{"formula": "Ba2Pt8As", "sg": "Cm", "case": "neutral V_{Pt} (next to 1 As and 7 Pt), vs. pure elements, 33 atoms/cell", "xc": "r2SCAN", "formation energy [eV]": 1.7}
{"formula": "Ga7AlTe4Se4", "sg": "P3m1", "case": "neutral Se_{Ga} (site 6 of 7), vs. pure elements, 48 atoms/cell", "xc": "MACE-MPA-0+D3(BJ) (machine-learned potential)", "formation energy [eV]": 1.7}
{"formula": "NbMoPt2Al4", "sg": "Pmm2", "case": "neutral Al vacancy (site 4 of 4), 32-atom cell, from the pure elements", "xc": "PBEsol", "formation energy [eV]": 1.9}
{"formula": "YAuO2", "sg": "P63/mmc", "case": "neutral V_{O}, vs. pure elements, 32 atoms/cell", "xc": "PBEsol", "formation energy [eV]": 3.8}